Simulation summary

With r2SCAN, we obtain for tetragonal Hf4Se(100) surface (I-42d) (8.2 Å film) a surface energy of 1.62 J/m². With PBEsol, we obtain for monoclinic CdSnGe2O6(001) surface (C2/c) (10.5 Å film) a surface energy of 0.50 J/m². Calculations on a slab model of the (100) surface of TaGa2Al (about 11 Å thick ({110} on the underlying tetragonal axes)) with HSE06 yield a computed E_gap of 0.00 eV. With PET-OMAD-S (machine-learned potential), we obtain for tetragonal RbLiZnSe2 (I-4m2) a single-crystal elastic constant C44 of 13.27 GPa, a ν_H of 0.236, a polycrystalline longitudinal sound velocity of 3.356 km/s, a transverse elastic wave velocity in the polycrystal of 1.972 km/s and a Debye temperature from elastic constants of 227.1 K. Calculations on Pt12Al3Ga (P-42m) with BEEF-vdW yield a DOS near E_F (about ±0.4 eV) of 0.528 states/eV per atom. Calculations on the point defect Pt(Cu) (site 3 of 5) in orthorhombic LaCu10In (Pmmm) (1 in 20) with r2SCAN yield a cell length a of 4.145 Å, a lattice parameter b of 4.958 Å, a c-axis lattice parameter of 8.676 Å, an avg. dopant–NN distance (12 neighbors) of 2.701 Å and a ΔV/V (per-atom volumes) of 1.449 %. Calculations on an ultrathin sheet of trigonal Y2CI2 (P-3m1) (2 layers) with MS1 yield an ionization potential (IP) of 5.22 eV. With PET-OMat-S (machine-learned potential), we obtain for monoclinic SrCa3Pd4Cu2Ge6 (Cm) an E_f of -0.60 eV per atom. Calculations on the point defect Ag(Zn) (5-fold site) in tetragonal BaPtZn3 (I4mm) (1 in 15) with r2SCAN+SOC yield a DOS near E_F (about ±0.4 eV) of 0.480 states/eV per atom. With HSEsol, we obtain for the point defect Cu(Ta) in double perovskite Sr2AlTaO6 (1 in 4) a computed widest gap in the density of states around E_F of 3.913 eV and a computed occupied-unoccupied gap of 1.197 eV. With LDA, we obtain for an ultrathin sheet of monoclinic VSnS2Se2 (Pm) (1 layer) (remark: doubtful) an E_vac − E_F of 5.83 eV. With r2SCAN, we obtain for trigonal Rb2MgFeH6 (P-3m1) an atomic volume of 14.9 Å^3/atom. With PET-MAD-S 1.6 (machine-learned potential), we obtain for NbVRu2 (P4/mmm) (remark: without LO-TO splitting) a maximum zone-center phonon frequency (no LO-TO splitting) of 291 cm^-1. Calculations on orthorhombic FeNiGa6 (Pmn21) with r2SCAN yield a DOS near E_F (about ±0.4 eV) of 0.318 states/eV per atom. With rVV10, we obtain for cubic NbCr(110) surface (Pm-3m) (4.3 Å film) a magnetization M of 0.69 μ_B/atom. Calculations on orthorhombic CaPbCu2As2F2 (Imma) with r2SCAN+SOC yield a DOS near E_F (about ±0.4 eV) of 0.373 states/eV per atom. With vdW-DF-cx, we obtain for a neutral Y vacancy in Y3CuAl3Ge2 (P31m) (27-atom cell, from the pure elements) (remark: doubtful: it includes the strain energy of another functional's geometry) an E_f of 3.27 eV. Calculations on the point defect Sn(Ti) (q = 0) in trigonal Sr3Ti2SnO9 (P-3m1) (30-atom cell) with PBEsol yield a mean outward relaxation of the nearest neighbours around the defect of 0.064 Å and a maximum atomic displacement in the host lattice of 0.072 Å. Calculations on orthorhombic La2Ni3Pd4 (Fmmm) with WC yield a computed E_gap of 0.00 eV. With HSE06, we obtain for hexagonal Hf4InC2Sb (P-6m2) a DOS near E_F (about ±0.2 eV) of 0.295 states/eV per atom. With rMS-RPBEl, we obtain for trigonal Mn2Ga2Si(0001) surface (P-3m1) (10.0 Å film) (remark: doubtful: it includes the strain energy of another functional's geometry) a surface energy of 1.50 J/m². With WC, we obtain for trigonal MnPbTeO6(11-20) surface (P312) (10.2 Å film) (remark: not the ground state) a largest local magnetic moment (spin contribution) of 2.604 Bohr magnetons. Calculations on a neutral Ge vacancy (5-fold site) in ZrTiGe2O8 (Cm) (36-atom cell) with optB88-vdW yield a net μ_spin per cell of 4 Bohr magnetons and a largest local magnetic moment (spin contribution) of 0.860 Bohr magnetons. Calculations on orthorhombic WMoSeTe3 (Pmn21) with LDA yield a computed E_gap of 0.75 eV.